Calculated properties

[r²SCAN+rVV10] Nd2BiSb (R-3m) (remark: 4f moments left out): net magnetic moment = 0.00 μB/atom
[r2SCAN] RuAs (Pnma, #62): density = 9.60 g/cm³, energy above competing phases = 32 meV/atom, cohesive energy = 4.89 eV/atom, states at Fermi level = 0.17 per eV per atom
[r²SCAN+rVV10] Li2CdSnS4 (Pmn21), (110) surface: surface energy = 0.44 J/m2
[r2SCAN] AlZr3N4 (Pm-3m, #221): net magnetic moment = 0.00 μB/atom
[r²SCAN+rVV10] WRu3(10-10) slab (P6_3/mmc, #194): work function = 4.86 eV
[HSE06] tetragonal tungsten bronze Ba3Nb5O15: calculated band gap = 0.00 eV
[HSE06] β-VTeO4 (P21/c): calculated band gap = 3.50 eV
[r2SCAN] Pd8In2Sb (P4/mmm, #123): net magnetic moment = 0.00 μB/atom
[linear response in r²SCAN] Cu7Ge3 (C2/m): electron-phonon coupling λ = 0.39
[r2SCAN] TaRuB (Pmma, #51): calculated band gap = 0.00 eV
[PBEsol, from the optical spectrum] Sc4ZrN4 (I4/m, #87), wavelength: 555, thickness: 200: plasma energy of the free electrons = 3.44 eV
[linear response in r²SCAN] Sc4Pd2In5 (P2/m, #10): electron-phonon coupling λ = 0.57
[r2SCAN] Ba3ZnO4 (R-3c), (01-15) surface (remark: perhaps lowered by a distortion): surface energy = 0.70 J/m2
[r2SCAN] Sc4Ga2O (I4/mmm, #139): ratio of the second-greatest to the greatest of the three principal plasma energies = 0.83, share of sunlight that a flat surface absorbs = 47 %, transmittance of daylight through a film 10 nm thick = 32 %, plasmonic quality −ε1/ε2 at 633 nm = 0.00, reflectance at 633 nm = 49 %, contrast of the reflectance between polarisations at 633 nm = 9 points
[HSE06] beta-Al2TiO5 (Cmcm, #63): calculated band gap = 4.84 eV
[HSE06] WZ GaAs: lattice thermal conductivity along a at 300 K by the Boltzmann equation in HSE06 = 38.52 W/(m K), lattice thermal conductivity along b at 300 K by the Boltzmann equation in HSE06 = 38.52 W/(m K), lattice thermal conductivity along c at 300 K by the Boltzmann equation in HSE06 = 37.64 W/(m K), free path beyond which half of the heat is carried at 300 K by the Boltzmann equation in HSE06 = 162.0 nm, mean lattice thermal conductivity with one isotope of each element at 300 K by the Boltzmann equation in HSE06 = 39.05 W/(m K), share of the heat-carrying phonons' scattering that is by four-phonon collisions at 300 K by the Boltzmann equation in HSE06 = 10.0 %; vs observed: GaAs (F-43m): thermal conductivity = 46 W/(m K) (300 K), thermal conductivity = 46 W/(m K) (high resistivity)
[PBEsol] Cr2GaC MAX phase(10-12) slab: work function = 4.24 eV
[r2SCAN] C49 TiGe2, non-spin-polarized: density = 6.65 g/cm³, cohesive energy = 4.55 eV/atom, states at Fermi level = 0.261 per eV per atom; vs observed: TiGe2 (TiSi2 type, Fddd): density = 6.69 g/cm³ (X-ray)
[a thermal average over PBEsol's bands (fitted to HSE06's)] SrZn2O3 (Pmn2_1, #31), carriers: electrons: electrons' conductivity mass on HSE06's bands = 0.330 mₑ
[r²SCAN+U] Ca2VO3 (P-3m1): gain of a spin spiral over the lowest collinear order = 6.5 meV per magnetic atom, twist of the spin spiral = 731 ° per nm, period of the spin spiral = 5 Å, angle from collinear of the spiral's nearest spins that turn = 60 °
[perturbation theory (r²SCAN)] ScAlCO (R-3m, #166), temperature: 300, bands: hse06, carriers: electrons, doping: 19: electronic permittivity, as AMSET was given it = 7.8
[AMSET without the carriers' screening of phonons (r²SCAN's bands fitted to HSE06's, with spin-orbit coupling)] half-Heusler HfPdSn (F-43m, #216): share of polar phonons in the pure crystal's scattering of holes at 600 K = 84 %, ratio of the best axis's peak power factor with holes at 600 K by AMSET to the worst axis's at that doping = 1.0, peak power factor with holes at 600 K by AMSET along the best axis = 75.8 μW/(cm K²), conductivity with 10¹⁹ holes per cm³ at 600 K by AMSET = 79 S/cm, mobility with 10¹⁹ holes per cm³ at 600 K by AMSET = 49 cm²/(V s)
[PBEsol, with the gap widened to HSE06's] CuZn2AlTe4 (I-42m, #121): electronic permittivity with the gap widened to HSE06's = 7.6, static permittivity with the gap widened to HSE06's = 9.8
[r2SCAN] YRh3(0001) slab (P6_3/mmc, #194): surface energy = 1.97 J/m2